* CdAsP [I212121]: r2SCAN+rVV10 computed minimum direct band gap 1.39 eV
* MgZn4Se5 [P3m1]: a switching path (energies and Berry phases in r2SCAN+rVV10) intrinsic coercive electric field Ec 63.6 MV/cm